Computed values

r2SCAN meta-GGA run on Ta11Au2C9 (tantalum gold carbide) (space group R3m) finished: crystallographic density Dx = 15.09 g/cm^3, decomposition energy ΔEd (compound minus competing phases) = 17 meV atom⁻¹, cohesive energy = 8.04 eV atom⁻¹, electronic DOS g(EF) = 0.34 per eV per atom
HSE06 fit to orders run on CrTiO4 (chromium titanium oxide) (space group Cc), transition: Curie finished: MFA Curie temperature from a fit to magnetic orderings calculated with HSE06 = 160 K, Weiss temperature θ from exchange constants fitted to HSE06 spin-configuration energies = 160 K, spin-wave bandwidth (HSE06, total-energy mapping) = 76 meV, spin stiffness D (HSE06, fit to magnetic orderings) = 79 meV Å²
r2SCAN meta-GGA run on MAB phase Mn2AlB2, (111) slab finished: vacuum work function = 4.77 eV
r2SCAN meta-GGA run on Sc3Ge (scandium germanide) (space group Pnma) finished: mean atomic volume = 22.3 Å3/atom
HSE06 with spin-orbit coupling run on HgThTe2 (mercury thorium telluride) (space group Fm-3m) finished: HSE06 direct–fundamental gap difference including SOC = 0.01 eV, HSE06 band gap reduction due to spin-orbit coupling = 0.12 eV
r2SCAN meta-GGA run on Li4Fe3CoAs4 (lithium iron cobalt arsenide) (space group Pban), (001) slab finished: surface energy per unit area = 0.37 J m⁻²
r2SCAN meta-GGA run on Th-Pa-Pt-Cd compound Th4PaPt4Cd (space group P4/m) (remark: the magnetic order is undecided) finished: magnetic moment = 0.12 Bohr magnetons per atom
r2SCAN meta-GGA run on Cs2PtGe3 (cesium platinum germanide) (space group P6_3/mcm), spin-paired calculation finished: mean atomic volume = 33.4 Å3/atom